Q: What does GGA-PBEsol give for hexagonal Rb1 Sc1 Te2 in P63/mmc?
A: The E_f is -1.23 eV/atom.